Simulation summary

* tetragonal Ag2MnSiS4 in I-42m, spins up-up-down: DFT-LDA largest spin moment on one atom 4.269 μB, energy relative to the parallel start -21.45 meV per Mn atom
* monoclinic Ta3MnO8 in Cm, on the lattice of V3MnO8: HISS largest spin moment on one atom 3.962 μB
* Cs2MoOCl5 in I4mm: HSE06 hybrid DFT largest spin moment on one atom 0.895 μB
* Ba3V2O3S4 in P63: HSEsol largest spin moment on one atom 1.877 μB
* tetragonal Li2MnCl4 in I-4: PBEsol+SOC largest spin moment on one atom 4.380 μB, largest orbital moment on one atom, in size 0.003 μB
* monoclinic SO4 in C2/c: rVV10+SOC largest spin moment on one atom 0.438 μB, largest orbital moment on one atom, in size 0.003 μB
* TaVPt2Se8 in P-1: HSE06 hybrid DFT largest spin moment on one atom 1.894 μB
* monoclinic Co2PdCu2 in C2/m, spins up-up-down: DFT (PBEsol) largest spin moment on one atom 1.511 μB, density of states within about 0.4 eV of the Fermi level 1.180 states/eV per atom, spin polarisation near the Fermi level -9.73 %